Simulation summary

[rVV10] ZrSn3Se8 (space group P2/m): mean Se–neighbor distance (3 nearest neighbors) = 2.778 Å